Calculated properties

At the DFT-PBEsol level, Al<sub>3</sub>Nb (space group #139) (D0₂₂ structure, uniaxial strain (not stress) normal to (001), lateral lattice constrained) (remark: not checked against measurements; in r2SCAN an instability sets in before the peak) shows a σ<sub>ideal</sub> (uniaxial strain, first true-stress peak) of 31.0 GPa and an engineering strain at the peak of the tensile stress–strain curve of 24 %.
According to DFT-PBEsol, ZrN (space group #225) (under uniaxial strain perpendicular to (111), in-plane lattice parameters fixed) (remark: not checked against measurements; in r2SCAN an instability sets in before the peak) has a σ<sub>ideal</sub> (uniaxial strain, first true-stress peak) of 85.2 GPa and an engineering strain at the peak of the tensile stress–strain curve of 45 %.